DFT results

| formula | space group | theory | remark | formation enthalpy [eV per atom] |
|---|---|---|---|---|
| ZrTi3N4 | Pm-3m | vdW-DF-C09 | - | -2.2 |
| Cl6NiOs | No. 5 | PBE+D3(BJ) | - | -0.6 |
| Al2C4Ta3Ti3 | No. 156 | PBE | - | -0.7 |
| GeSi5C5Sn | P3m1 | TPSS | doubtful: it includes the strain energy of another functional's geometry | 0.1 |